compound & space group & case & functional & remark & result \\
\hline
monoclinic hafnium dioxide & P2_1/c, No. 14 & carbon-vacancy pair (C_O–Vac_O), ground-state structure at each charge state q & r2SCAN & not checked against measurements & (0/-) defect level above the top of the valence band 3.74 eV; pressure coefficient of the (0/-1) transition level relative to the valence band maximum 5 meV/GPa; pressure coefficient of the depth of the (0/-1) charge transition level below the conduction band edge 0 meV/GPa \\
O interstitial in amorphous In-Ga-Zn-O (In:Ga:Zn = 5:1:3) & - & at a site where it rests at charge 0 as a peroxide ion, with O bonded to Ga at 2.03 Å, Zn at 2.14 Å, In at 2.37 Å, and O bonded to Zn at 2.13 Å, Zn at 2.21 Å, In at 2.31 Å & r2SCAN & a learned potential made the glass; not checked against measurements, and a related check on crystals missed; one site in one model & (0/2-) defect level above the top of the valence band 0.60 eV \\
beta-trisilicon tetranitride & P6_3/m, No. 176 & interstitial titanium atom (Ti_i), ground-state structure at each charge state q & r2SCAN & not checked against measurements & (2+/+) defect level above the top of the valence band 2.04 eV; pressure coefficient of the (+2/+1) transition level relative to the valence band maximum 1 meV/GPa; pressure coefficient of the depth of the (+2/+1) charge transition level below the conduction band edge 14 meV/GPa \\
Si (elemental silicon) & - & boron–vacancy pair (B_Si–Vac_Si), net magnetization 0 μB (q = +1), 1 μB (q = 0) & r2SCAN & this method missed its lab check & (+/0) defect level above the top of the valence band 0.08 eV; (+/0) defect level below the bottom of the conduction band 0.69 eV \\
adsorbed S atom on suspended single-layer penta-PdS2 & - & - & HSE06 & such values missed their lab check & (0/-) defect level above the top of the valence band 2.57 eV; (0/-) defect level below the bottom of the conduction band -0.39 eV; position of the 0/-1 defect transition level relative to E_vac -3.63 eV \\
N2 on Te's site in free-standing monolayer 2H-MoTe2 & - & - & dielectric-dependent range-separated hybrid r2SCAN & a charge is only barely stable; such values missed their lab check & (2+/+) defect level above the top of the valence band 0.01 eV; (2+/+) defect level below the bottom of the conduction band 1.90 eV; position of the +2/+1 defect transition level relative to E_vac -5.39 eV \\
Ge_S in free-standing monolayer 1T-HfS2 & - & - & r2SCAN+rVV10 & a shallow level, mostly set by the cell's size; depends on the cell's size; such values missed their lab check & (2+/+) defect level above the top of the valence band 1.04 eV; (2+/+) defect level below the bottom of the conduction band 0.58 eV; position of the +2/+1 defect transition level relative to E_vac -5.67 eV \\
GaAs (gallium monoarsenide) & - & bismuth-on-gallium substitution (Bi_Ga) & G0W0 from r2SCAN + r2SCAN relaxation energies & spin-orbit coupling matters here, and is left out; not converged with the cell's size; not checked against measurements & (+/0) defect level above the top of the valence band 0.87 eV \\
ZnO (zinc monoxide) & - & carbon-on-oxygen substitution (C_O) & DD-RSH-CAM & the host's gap may be too wide & (4+/3+) defect level above the top of the valence band 1.79 eV; (4+/3+) defect level below the bottom of the conduction band 2.15 eV; (3+/2+) defect level above the top of the valence band 2.48 eV; (3+/2+) defect level below the bottom of the conduction band 1.46 eV; (2+/0) defect level above the top of the valence band 2.54 eV; (2+/0) defect level below the bottom of the conduction band 1.40 eV \\
O interstitial defect in a low-density amorphous InGaZnO4 network (4.75 g cm⁻³) & - & site whose relaxed q = 0 state is a peroxy group, bonds in Å: first O to Ga 1.91 and Zn 2.03, second O to Ga 1.89 and Zn 2.20 & r2SCAN & a learned potential made the glass; not checked against measurements, and a related check on crystals missed; one site in one model & (0/2-) defect level above the top of the valence band 0.73 eV \\
Se_Zr in free-standing monolayer 1T-ZrSe2 & - & - & HSE06 & the carrier is lower when delocalised; one charge is never the lowest in HSE06 (negative U); such values missed their lab check & (0/-) defect level above the top of the valence band 1.44 eV; (0/-) defect level below the bottom of the conduction band -0.24 eV; position of the 0/-1 defect transition level relative to E_vac -4.74 eV; (-/2-) defect level above the top of the valence band 1.13 eV; (-/2-) defect level below the bottom of the conduction band 0.08 eV; position of the -1/-2 defect transition level relative to E_vac -5.05 eV \\
alpha-aluminium oxide & R-3c, No. 167 & ruthenium-on-aluminum substitution (Ru_Al), net magnetization 2 μB (q = +1), 1 μB (q = 0) & DD-r2SCAN & - & (+/0) defect level above the top of the valence band 3.64 eV; (+/0) defect level below the bottom of the conduction band 6.51 eV \\